Simulation summary

Task: estimate the PBEsol+DMFT result for cubic perovskite strontium ferrate(IV).
Answer: largest screened d-shell local moment in the paramagnetic phase 3.703 μB and largest instantaneous d-shell magnetic moment 3.871 μB